crystal  space group  case  theory  remark  result
an O vacancy near the interface of amorphous Al2O3 on amorphous InGa3Zn2O8  -  1.2 Å into the amorphous Al2O3 from interface 1, total charge 0, reaction: the O vacancy + H2 → 2 H on its cations  r2SCAN  one path at one site in one model; not checked against measurements  Ea (forward) 0.54 eV
amorphous InGaZnO4 of low density (5.24 g/cm³)  -  Zn atom (bonded to 3 O; to 4 O without the defect; 2.60 Å from the defect) at an O vacancy (charge 0; the missing O was bonded to 1 In, 1 Ga and 1 Zn; nearest metals In at 1.4 Å, Ga at 1.4 Å, Zn at 2.6 Å, Zn at 3.4 Å and Zn at 3.5 Å)  HSE06 on r²SCAN geometries  such values missed their lab check; a learned potential made the glass  zinc-67 quadrupolar coupling C_Q 55.0 MHz
initially bare α-Al2O3(0001), after adsorbing 15.3 HCl per nm²  -  removal of one surface atom as AlCl3(g), 1.37 nm² cell  rev-vdW-DF2//r²SCAN+rVV10  not checked against measurements; a rebuilt layer, which a real surface needn't reach; an upper bound  ΔE_rem (minimum over sites found, any ligands supplied by the surface) 0.82 eV
CCHCHCHCHC* + O* -> CCHCHCCHC* + OH* on Rh (111)  -  -  rev-vdW-DF2  not checked against measurements  reaction energy at infinite separation of the adsorbed species 0.44 eV
Ni substituting for Al at the Σ5 (210)[001] symmetric tilt grain boundary in CsCl-type NiAl  -  substituting on the most open Al site, one antisite atom per 0.73 nm²  r2SCAN  not checked against measurements  segregation energy relative to a substitutional site in bulk NiAl (negative = favorable segregation) -0.16 eV
baddeleyite-type hafnium oxide  -  Ir substituting for Hf, in its lowest form at each charge  DD-r²SCAN  not checked against measurements  V_rel (q = -1, EF = VBM) 2.3 Å3; ΔV_rel (q = -1, EF = EC) 1.0 Å3; slope of defect formation energy vs. (001) biaxial tensile strain, charge state -1, Fermi level at VBM 27 meV/%; rate of change of formation energy with axial tensile strain, stress applied along [100] only, charge -1, electron chemical potential at the valence band maximum -64 meV/%
Si-terminated PtSi(011) slab with W substituted at one Si site 5.1 Å below the surface  -  axes b < a < c  RPBE on rescaled rev-vdW-DF2 geometries  the same calculation in rev-vdW-DF2 missed its lab check on pure metals  substitutional formation energy E_form (W supplied by solid tungsten, Si removed to solid silicon) 3.47 eV
H solute at the bcc Mo Σ7 (321)[-111] STGB  -  interstitial, 1.08 solute atoms per nm²  PBEsol + Landauer transport  the same calculation in r2SCAN missed its lab check on pure metals' clean boundaries; may not be converged  added area-specific resistance vs. the undoped boundary 0 fΩ m²; resistance-area product 0.739 fΩ m²; electron reflection coefficient R (mean) 47.7 %; Landauer conductance per unit area 0.6452 ×10¹⁵ S/m²
gas-phase oxidative addition of SiH2Cl2 to Ru(CO)3 to form Ru(SiH2Cl)Cl(CO)3  -  -  ωB97X-D3(BJ)  -  Hirshfeld charge of the ruthenium atom in the product 0.23 e
TaSi2  P6222  jump of one host Si atom into a neighboring Si vacancy, 2.83 Å jump with fractional vector 0.32, -0.37, 0  PBEsol  not checked against measurements  forward hop barrier 0.54 eV
Sn–Bi pair (neutral atoms, isolated)  -  lowest electronic state found, relative to the separate atoms  scalar-relativistic PBE0  not checked against measurements  E_int at R = 0.4 Å 8964.2 eV; E_int at R = 0.45 Å 6301.6 eV; E_int at R = 0.5 Å 4588.3 eV; E_int at R = 0.6 Å 2593.5 eV; E_int at R = 0.7 Å 1512.0 eV; E_int at R = 0.8 Å 916.3 eV
the aqueous cleavage of the Si-O bond of Si(OH)3-OAs(OH)2 (a cluster model of arsenic-doped oxide) by water  -  3 further explicit waters, in pure water, associative path  LC-ωPBE-D3(BJ)/SMD//B3LYP-D4  this method missed its lab check; the change with temperature is unreliable  per-bond log10 TST rate (rate in s⁻¹) in water alone at T = 80 °C 0.0; per-bond log10 TST rate (rate in s⁻¹) in water alone at T = 160 °C 0.5
amorphous SiO2 with 4.1 OH per nm²  -  reaction O-[C3H9Si]* + MoOCl4 → O-MoOCl3* + [C3H9Si]Cl at a full inhibitor layer of (dimethylamino)trimethylsilane (bound by SiMe3(NMe2) + H* → SiC3H9* + C2H7N; 2.8 per nm²), less one molecule per cell,, 1.45 nm² cell  HSE06-D3(BJ)//r²SCAN+rVV10  not checked against measurements; from a constrained structure, not a true saddle; one patch of a glass that a learned potential made; the slab has a lower form  saddle-point energy relative to the isolated reactants 1.41 eV; transition-state energy relative to the adsorbed state 2.16 eV
the reaction Ir(acac)2* + H* → Ir(acac)* + Hacac* on Si-terminated IrSi(011) (axes b < a < c)  -  Hacac: acetylacetone (enol), acac: acetylacetonate  rev-vdW-DF2  this method puts whole depositions too far uphill  reaction energy at infinite separation of the adsorbed species -0.02 eV
solid Hf(C14H18Si2)(NEt2)2 (C14H18Si2 has SMILES C[Si]1(C)c2ccc[c-]2[Si](C)(C)c2ccc[c-]21)  -  molecular crystal, space group P21/c, 4 formula units per primitive cell, hypothetical packing copied from the Zr analogue  PBE0-D4//rev-vdW-DF2  the same calculation in rev-vdW-DF2 missed its lab check on differences between like compounds  vibrationless sublimation energy Δ_subE at 0 K 119.3 kJ mol⁻¹; sublimation enthalpy at 298 K, estimated as the static lattice energy magnitude minus 2RT 114.4 kJ mol⁻¹; DFT-D4 dispersion term in the electronic sublimation energy 146.2 kJ mol⁻¹
amorphous indium-zinc oxide (1:5 In:Zn)  -  O atom (neighbours Zn at 1.96 Å (which has 4 O), Zn at 2.00 Å (5 O), In at 2.16 Å (6 O), In at 2.18 Å (6 O)), defect-free, quenched sample 1  r2SCAN  not checked against measurements; a learned potential made the glass  initial-state oxygen 1s core-electron binding energy minus its mean value in the film without defects -0.23 eV
ordered Hf0.5Zr0.5O2  P2_1, no. 4  C substituting for O, an ordered alloy, on the 2a site with 2 Zr + 2 Hf + 4 O neighbours at a mean 2.38 Å  DD-RSH-CAM  -  (4+/3+) charge transition level above the VBM 3.65 eV; (4+/3+) charge transition level below the CBM 3.09 eV; (3+/+) charge transition level above the VBM 3.68 eV; (3+/+) charge transition level below the CBM 3.06 eV
amorphous indium-gallium oxide (1:1 In:Ga)  -  O atom (bonded to 1 In and 2 Ga; 2.69 Å from the defect) at an O vacancy holding one H (charge -1; as H on metal; the missing O was bonded to 3 In and 1 Ga; nearest metals Ga at 1.7 Å, In at 1.8 Å, In at 2.5 Å, Ga at 3.6 Å and Ga at 3.7 Å)  LAK on r²SCAN geometries  such values missed their lab check; a learned potential made the glass; metals trap two of the electrons, and in HSE06 such forms are almost never as stable as charge +1  ¹⁷O NMR quadrupolar coupling parameter C_Q 3.85 MHz
Si-terminated C54-TiSi2(111) surface with one Si atom at 4.4 Å depth replaced by Mg  -  axes a < b < c  rev-vdW-DF2  this method missed its lab check on pure metals; the clean surface is partly reconstructed  substitutional formation energy E_form (Mg supplied by solid magnesium, Si removed to solid silicon) 1.35 eV
gaseous Y(EtCp)⁺  -  doublet, rearranged, cation of: (ethylcyclopentadienyl)yttrium  ωB97X-D3(BJ)  -  shortest Y–C distance 2.434 Å
surface reaction Al(N(CH3)2)3Cl(ads) → Al(N(CH3)2)2Cl(ads) + N(CH3)2(ads) on aluminum-terminated Al3Ta(110)  -  -  r²SCAN+rVV10//rev-vdW-DF2  the same calculation in rev-vdW-DF2 missed its lab check; the barrier may be too low, as DFT didn't follow the whole path  activation energy (Ea) relative to the adsorbed reactant state 0.31 eV
gaseous CHF2I  -  name: difluoroiodomethane  r²SCAN-D4//ωB97X-D3(BJ)  this method's mean absolute error is over its lab check's limit  first vertical ionization energy 10.08 eV
adsorbed MoO2(NH2)Cl on β-phase Mo2N(001) with a mixed Mo–N termination  -  -  rev-vdW-DF2  -  net adsorbate charge (Bader partitioning of the electron density) -1.44 e; adsorption-induced work function shift Δφ for a surface area of 1.08 nm² per adsorbate 0.18 eV; highest harmonic vibrational frequency of the adsorbate 3453 cm^-1
the gas-phase dissociation SiMe3(OtBu) → SiMe2(OtBu) + CH3  -  -  ωB97M-V//ωB97X-D3(BJ)  not checked against measurements  bond dissociation energy (BDE) at 0 K 4.04 eV
aqueous cleavage of the Si-F bond of SiF3-F by HO2⁻ (keeping its O-O bond)  -  3 further explicit waters, etchant at 1 mol/L, associative path  B3LYP-D4/C-PCM  this method missed its lab check  G(top) − G(bottom) at 25 °C for the two points that set the ωB97M-V barrier 63.4 kJ mol⁻¹
ligand substitution in aqueous medium ([Sn(OH)4(H2O)2] + C5H8O2 ⇄ [Sn(C5H7O2)(OH)3(H2O)] + 2 H2O)  -  ligand, in any protonation state: acetylacetonate  ωB97M-V/SMD//B3LYP-D4 with 12 explicit outer waters plus a DLPNO-CCSD(T) correction found without them  not checked against measurements, and ωB97M-V/SMD's mean absolute error on binding constants is 1.8 log units  log K value for the reaction at 25 °C 3.9
thermal ALD of CuAl2 on Al-terminated θ-CuAl2(001) from Cu(P(CH3)3)(acac), then Al(N(CH3)2)3, then H2  -  doses: 10 Pa for 2 s then 100 Pa for 10 s then 100 Pa for 10 s, with 5 s purges, acac: acetylacetonate  a mean-field microkinetic model on r²SCAN+rVV10//rev-vdW-DF2 (worse than guessing on published processes)  this model missed its lab check; the precursor already loosens a ligand as it lands; the model has no sink for the precursor's carbon, so any that stays limits growth; saturation is unsure, as dense layers rebuild the surface; no growth of CuAl2, with solid Al2O3 favoured; that may be false, as this functional puts deposition too far uphill  net Al growth per cycle at 100 °C 0.00 atoms/nm²; net Cu growth per cycle at 100 °C 0.00 atoms/nm²
gas-phase reaction CH3N(CH3)CHCHN(CH3)CH3 → CH3N(CH3)CHCHNCH3 + CH3  -  -  rev-vdW-DF2//PBE0-D3(BJ)  -  molar enthalpy of reaction at 298 K 230.0 kJ mol⁻¹
SiCl4 adsorbed on a free monolayer of MoS2  -  coverage 0.72 per nm², intact  RPA+rSE@PBEsol//r²SCAN+rVV10  not checked against measurements  E_ads (negative for stable adsorption) -0.38 eV
clean RuAl(110) slab  -  surface Ru atom (bonded to H, 6 Al and 4 Ru, and to C and Pt of the adsorbate; 0.2 Å above the adsorbate-free surface's top heavy atom) beside intact adsorbed Pt(MeCp)Me3, coverage 1.00 per nm²  PBEsol ΔSCF on r²SCAN+rVV10 geometries  its lab check passed, but had no case like this; partly dissociated, with a bond stretched by over 18%; its calibration, in a metal, may not carry over; at best metastable, as a reacted form is lower  binding energy of the Ru 3d5/2 photoemission line (zero at the Fermi level, calibrated using one measured line) 279.12 eV
an isolated pair of neutral Ge and Nb atoms  -  lowest electronic state found  scalar-relativistic r²SCAN  -  energy of the second-lowest electron configuration found relative to the lowest at r = 2 Å 0.79 eV; energy of the second-lowest electron configuration found relative to the lowest at r = 2.2 Å 0.23 eV
Y-doped wurtzite Al0.83Sc0.17N with Y on 2.08% of cation sites  -  stress-free, one quasi-random Al39Sc8YN48 cell, single domain  PBEsol  not checked against measurements  elastic constant C11 320 GPa; elastic constant C12 141 GPa; elastic constant C13 124 GPa; elastic constant C33 255 GPa; elastic constant C44 96 GPa